GGA-PBEsol run on monoclinic MgNb6O16 (space group #8) finished: total magnetic moment per atom = 0.0 μB/atom
r²SCAN run on trigonal AcGaN2 (space group #152) finished: crystal density = 8.30 g/cc, energy relative to competing phases = 15 meV/atom, energy of cohesion = 5.00 eV atom⁻¹
r2SCAN+rVV10 run on hexagonal Ti3Ru3P2S (space group #174) finished: total magnetic moment per atom = 0.0 μB/atom
r2SCANh run on monoclinic Zn3Si2P4Te (space group #5) finished: theoretical smallest direct band-gap energy E_g,dir = 1.97 eV, theoretical band gap with SOC = 1.73 eV, crystal density = 4.10 g/cc, energy relative to competing phases = 66 meV/atom
Boltzmann equation in PBEsol run on monoclinic Ba2La2Nd2Mg3HfTa2O18 (space group #14), temperature: 600 finished: mean relative phonon linewidth at 600 K (BTE, PBEsol) = 8.30 %
HSE06 (with r2SCAN's spin-orbit coupling added) run on triclinic Mg2Zn5Al2O14H14Br4Cl2F4 (space group #2), gap: HSE06, wavelength: 589, thickness: 500 finished: theoretical band gap with SOC = 2.95 eV, theoretical difference between the minimum direct and fundamental band gaps including spin–orbit coupling = 0.09 eV
r²SCAN run on tetragonal CaPb5 (1 1 3) (space group #123) finished: E_surf = 0.4 J/m²
r2SCAN+rVV10 run on K3C4S (space group R-3m) finished: reflectance contrast between polarisations at 1064 nm = 79 points